Compound, Symmetry, Theory, Average volume per atom [Å3/atom]
tetragonal NH4InBr4, I4_1/a, r2SCAN+rVV10, 21